Computed values

a calculation of effective masses (r2SCAN on HSE06's structure, without spin-orbit coupling) predicts that CaSn2N2 (P-3m1) has a hole effective mass in the lightest direction of 0.22 m_e, a hole effective mass in the heaviest direction of 2.40 m_e, a vertical energy spacing from the valence band edge to the next band below of 1.22 eV, a smallest splitting between the lowest and next conduction bands near the conduction band minimum of 0.17 eV, a minimum splitting between the top two valence bands near the VBM of 1.12 eV and a larger of the average electron and hole effective masses in r2SCAN of 0.87 m_e.